Computed values

PET-OMat-S (machine-learned potential) gives Nb3Cr8Zn (P3m1) a shear modulus (Hill average) of 67.02 GPa, a Young's modulus (Hill average) of 180.7 GPa, an elastic constant C11 of 299.6 GPa, an elastic constant C12 of 148.2 GPa, an elastic constant C13 of 149.2 GPa and an elastic constant C33 of 296.7 GPa.

DFT-PBEsol gives Li4Co7O16 (P21) a shear modulus (Hill average) of 50.77 GPa, a Young's modulus (Hill average) of 133.0 GPa, a largest spin moment on one atom of 2.535 μB, a Poisson's ratio (Hill average) of 0.309, a longitudinal speed of sound in a polycrystal of 6.364 km/s and a transverse speed of sound in a polycrystal of 3.343 km/s.

MACE-MPA-0 (machine-learned potential) gives As1 Ca1 P1 Pd5 Y1 (P4mm, No. 99) a shear modulus (Hill average) of 29.48 GPa, a Young's modulus (Hill average) of 80.81 GPa, an elastic constant C11 of 140.4 GPa, an elastic constant C12 of 71.02 GPa, an elastic constant C13 of 94.23 GPa and an elastic constant C33 of 142.5 GPa.

rVV10 gives Cl8 Sn3 (P21/c, No. 14) a shear modulus (Hill average) of 8.49 GPa, a Young's modulus (Hill average) of 22.37 GPa and a Poisson's ratio (Hill average) of 0.317.

PET-OMat-S (machine-learned potential) predicts that Cd5 S3 Te2 (Imm2, No. 44) has a shear modulus (Hill average) of 16.50 GPa, a Young's modulus (Hill average) of 43.99 GPa, a Poisson's ratio (Hill average) of 0.333, a longitudinal speed of sound in a polycrystal of 3.601 km/s, a transverse speed of sound in a polycrystal of 1.801 km/s and an elastic Debye temperature of 194.0 K.

BEEF-vdW predicts that Na3 Te4 V1 (R3m, No. 160) has a shear modulus (Hill average) of 6.14 GPa, a Young's modulus (Hill average) of 16.68 GPa, an elastic constant C11 of 27.68 GPa, an elastic constant C12 of 15.48 GPa and an elastic constant C13 of 16.31 GPa.

PET-OMat-S (machine-learned potential) predicts that Cs4Mg2SnSi (Amm2) has a shear modulus (Hill average) of 4.52 GPa, a Young's modulus (Hill average) of 11.86 GPa, a Poisson's ratio (Hill average) of 0.313, a longitudinal speed of sound in a polycrystal of 2.244 km/s, a transverse speed of sound in a polycrystal of 1.172 km/s and an elastic Debye temperature of 109.0 K.

MACE-MPA-0 (machine-learned potential) gives Ag3 Cr1 S4 (P-43m, No. 215) a shear modulus (Hill average) of 5.23 GPa, a Young's modulus (Hill average) of 14.22 GPa, an elastic constant C11 of 23.44 GPa, an elastic constant C12 of 13.68 GPa, an elastic constant C44 of 5.48 GPa and a Poisson's ratio (Hill average) of 0.360.

MACE-MPA-0 (machine-learned potential) gives Ca1 Ge1 Ni2 Si1 (P4/nmm, No. 129) a shear modulus (Hill average) of 42.72 GPa, a Young's modulus (Hill average) of 112.2 GPa, an elastic constant C11 of 169.6 GPa, an elastic constant C12 of 47.93 GPa, an elastic constant C13 of 81.14 GPa and an elastic constant C33 of 142.9 GPa.

DFT (r2SCAN) gives Al1 B1 Ga1 Sb3 (Cm, No. 8) a shear modulus (Hill average) of 43.38 GPa, a Young's modulus (Hill average) of 106.5 GPa, a Poisson's ratio (Hill average) of 0.228, a Vickers hardness (empirical estimate) of 6.551 GPa and a longitudinal speed of sound in a polycrystal of 4.863 km/s.

PET-OMAD-S+D3(BJ) (machine-learned potential) predicts that As1 Ga2 P1 (Pmc21, No. 26) has a shear modulus (Hill average) of 41.66 GPa, a Young's modulus (Hill average) of 106.1 GPa, a Poisson's ratio (Hill average) of 0.273, a Vickers hardness (empirical estimate) of 6.291 GPa, a longitudinal speed of sound in a polycrystal of 5.207 km/s and a transverse speed of sound in a polycrystal of 2.910 km/s.

MACE-MPA-0 (machine-learned potential) gives Cd1 Ga3 Ni4 (R-3m, No. 166) a shear modulus (Hill average) of 29.23 GPa, a Young's modulus (Hill average) of 81.57 GPa, an elastic constant C11 of 211.8 GPa, an elastic constant C12 of 108.7 GPa, an elastic constant C13 of 101.6 GPa and an elastic constant C33 of 146.6 GPa.